Computed values

Calculations on GeSi [Pm, monoclinic] (+0.8% uniaxial strain along [010]) with SevenNet-0 (machine-learned potential) yield an E(ε) − E(0) of 0.362 meV/atom and a tension-positive uniaxial stress of 0.673 GPa.
With SCAN, we obtain for Ca2SnO4 [Pbam] an electron effective mass m* of 0.38 m0.
With LDA, we obtain for BaO6PbZr2 [Pmm2, orthorhombic] (-1.5% uniaxial strain along [001]) a cell length a of 4.134 Å, a lattice parameter b of 8.260 Å, a cell length c of 4.096 Å, a density ρ of 7.396 g cm⁻³, a longest Ba bond length in the first coordination shell of 3.070 Å and an average lateral strain of 0.411 %.
With GGA-PBE, we obtain for O4SiTi [R3m, rhombohedral] (remark: doubtful) an electron effective mass m* of 3.45 m0.
Calculations on N3Sc2Y [I4/mmm, tetragonal] (-2.25% biaxial strain in the (110) plane) with GGA-PBEsol yield a strain along the (110) plane normal of 1.158 %.
Calculations on PdPtSi4Ti2 [Pm, monoclinic] (-3.6% biaxial strain in the (100) plane) with MACE-MPA-0 (machine-learned potential) (remark: doubtful: it relaxed to a cell whose proportions differ from the given one's by over 8%) yield a cell volume per atom of 15.5 Å^3/atom.
With GGA-PBE, we obtain for GePb3Sn2 [Imm2, orthorhombic] (+3% shear strain between [100] and [010]) a density of states N(E) averaged over approximately EF ± 0.2 eV of 0.256 states/eV per atom, an E(ε) − E(0) of 0.966 meV/atom and a shear stress σs of 0.268 GPa.
With PET-OMAD-S+D3(BJ) (machine-learned potential), we obtain for S5Se5Sn3Ti2 [P3m1, trigonal] (-1.5% biaxial strain in the (0001) plane) a cell volume per atom of 20.5 Å^3/atom.
With GGA-PBEsol, we obtain for ReMoO6 [P4mm] (+1% uniaxial strain along [100]) a cell volume per atom of 13.5 Å^3/atom.
Calculations on Pt2Si3V [Pmc2_1, orthorhombic] (-2.4% biaxial strain in the (001) plane) with PET-OMAD-S (machine-learned potential) yield an E(ε) − E(0) of 19.24 meV/atom and a ⟨σ∥⟩ (tension positive) of -9.415 GPa.
With GGA-PBEsol, we obtain for Au3Sb [Pmm2] a ΔHf of 0.07 eV per atom.
With rSCAN, we obtain for FeLiP [P4/nmm, tetragonal] (+1.5% uniaxial strain along [001]) a density of states N(E) averaged over approximately EF ± 0.2 eV of 0.488 states/eV per atom.